Simulation summary

Ge(001)-(2×1):Cl, neutral In atom on Ge's site, 1.28 nm² cell; RPBE//r²SCAN+rVV10 (remark: r2SCAN+rVV10 missed its lab check); E(top layer) − E(layer 9): -0.59 eV; energy change on moving the atom from the ninth to the second layer: -0.05 eV; energy of the atom in the third layer between the dimer rows relative to the ninth layer: -0.28 eV; energy of the atom in the third layer under a dimer row relative to the ninth layer: 0.17 eV; segregation energy to the 4th atomic layer from the 9th, between the dimer rows (negative = energetically favored): -0.17 eV; E(layer 4, under a dimer row) − E(layer 9): 0.14 eV
germanium-doped ZrO$_2$, monoclinic P21/c polymorph, 6.25% cation-site doping, clamped to the polar phase's (111) plane at 0% biaxial strain, in its own lowest orientation, one quasi-random Zr30Ge2O64 cell; r2SCAN (remark: not checked against measurements; the monoclinic phase is strongly distorted); ΔE relative to the polar Pca2_1 film: 6.2 meV per formula unit
diamond cubic Si [Fd-3m], Ta on Si's site, in its lowest form at each charge; HSE06; thermodynamic transition level ε(+1/0) relative to the valence band maximum at a hydrostatic volumetric strain of -1.5%: 0.456 eV; thermodynamic transition level ε(+1/0) relative to the valence band maximum at a hydrostatic volumetric strain of +1.5%: 0.281 eV; ε(+1/0) − E$_{VBM}$ at -2% (001) biaxial strain, lowest-energy orientation: 0.350 eV; ε(+1/0) − E$_{VBM}$ at +2% (001) biaxial strain, lowest-energy orientation: 0.012 eV; (+1/0) charge transition level above the VBM at -1% strain under uniaxial stress along [110], most favorable defect orientation: 0.367 eV; (+1/0) charge transition level above the VBM at +1% strain under uniaxial stress along [110], most favorable defect orientation: 0.338 eV
electron-attachment-induced fragmentation of gaseous Sn(CF$_3$) into CF$_3$⁻ and a neutral tin atom; CCSD(T)//ωB97X-D3(BJ) (remark: not checked against measurements; an atom's spin-orbit lowering may be too small); thermochemical threshold at 0 K: 0.53 eV
SrNi$_2$Sb$_2$ (strontium nickel antimonide) [I4/mmm], r2SCAN structure; PBEsol + Boltzmann transport with a constant relaxation time (remark: the same calculation in r2SCAN missed its lab check on Hall coefficients for a constant mean free path); weak-field ordinary Hall coefficient at 295 K with the magnetic field along the a axis: 2.58 ×10⁻¹⁰ m³/C; ordinary weak-field Hall coefficient at 295 K with the field along the c axis (negative for electron-like carriers): -0.418 ×10⁻¹⁰ m³/C; low-field ordinary Hall constant at 295 K, averaged over field directions (positive if hole-like): 1.58 ×10⁻¹⁰ m³/C
amorphous 2:1:3 indium-gallium-zinc oxide, Zn atom (bonded to 5 O at 1.91 to 2.45 Å), defect-free, quenched sample 2; HSE06 on r²SCAN geometries (remark: such values missed their lab check; a learned potential made the glass); ⁶⁷Zn quadrupolar coupling constant C_Q: -23.1 MHz
polar orthorhombic ZrO$_2$ (space group 29) with cation-site Sc at 6.25% and compensating O vacancies on 1.56% of the O sublattice, (001) film at -3% biaxial strain, one quasi-random Zr30Sc2O63 cell; PBEsol (remark: not checked against measurements); mean static dielectric constant at fixed strain: 24.3; out-of-plane static relative permittivity of the film, strain-clamped: 28.0; average ion-clamped dielectric constant ε$_∞$: 5.48; clamped static relative permittivity along a (long axis): 20.4; strain-clamped static dielectric constant ε$_{bb}$: 24.5; κ along the polar axis c (static, fixed strain): 28.0
atomic Cl adsorbed on bare TiC(100), coverage 0.82 per nm²; rev-vdW-DF2 (remark: the same calculation in r2SCAN+rVV10 missed its lab check); E$_{ad}$ (negative values indicate attraction to the surface): -2.70 eV; adsorption energy relative to ½ Cl$_2$: -1.28 eV
amorphous 2:1:2 indium-gallium-zinc oxide, In atom (bonded to 6 O at 2.14 to 2.27 Å), defect-free, quenched sample 4; r²SCAN with semicore states (remark: such values missed their lab check, which had only other elements; a learned potential made the glass); C_Q(¹¹⁵In): 129 MHz
Si–Si bond scission by OH⁻ in water for the silicon model cluster Si(SiH$_3$)$_2$F–SiH$_3$, 3 further explicit waters, etchant at 1 mol/L, associative path; DLPNO-CCSD(T)/CBS//B3LYP-D4 plus ωB97M-V/SMD solvation (remark: this method missed its lab check; rough, as its top isn't a saddle); ΔG‡(25 °C, largest rise from reactants or any earlier minimum): 26.9 kJ/mol; log10 k (Eyring, per bond, k in s⁻¹, 25 °C, 1 M etchant): 8.1
GeO$_2$ in non-crystalline form, reaction Ge-O + H2O → Ge-OH + H-O of one molecule with one Ge-O bond, at one 1.75 Å bond picked as typical, with the attacked Ge bonded to 4 O, and the leaving O to 2 Ge at an angle of 122° to the bond, in the product; r²SCAN+rVV10 (remark: a learned potential made the glass; the attacked bond doesn't fully break); Ge···O separation of the attacked centre and the leaving atom: 2.05 Å; interatomic distance from the attacked Ge center to the O of the reacting molecule: 1.80 Å; distance between the O of the molecule and the transferred H: 2.67 Å; interatomic distance between the departing O and the migrating H: 1.00 Å
peroxide defect formed by hole self-trapping (charge state +2) in a-InGaZnO$_4$ (cooling rate 3 K/ps), on atoms within a few Å of an O site at the top of the valence band, originally bonded to Ga at 1.82 Å, Zn at 1.89 Å, Zn at 1.90 Å; HSE06 (relaxed in HSE06) (remark: a learned potential made the glass; not checked against measurements, and a related check on crystals missed; one site in one model; includes a lasting rearrangement of the glass); effective U of the defect: -0.53 eV